According to DFT-PBE, the SnPt2Li (110) surface (Fm-3m, #225) has a WF of 4.32 eV.